First-principles data

| crystal | system | theory | Hirshfeld charge on the Hf in the product [e] | Hirshfeld charge on the Si at the reaction site in the product [e] |
|---|---|---|---|---|
| gas-phase reaction Hf(CH3)2Cp2 + cyclo[OSiH2OSiH2OSiH2OSiH2] → Hf(OSiH2OSiH2OSiH2OSiH2(cyclo[CHCHCHCHCH]))(CH3)2Cp | second reactant: a molecular model of a siloxane ring of four Si; surface modeled: silica | ωB97X-D3(BJ) | 0.69 | 0.41 |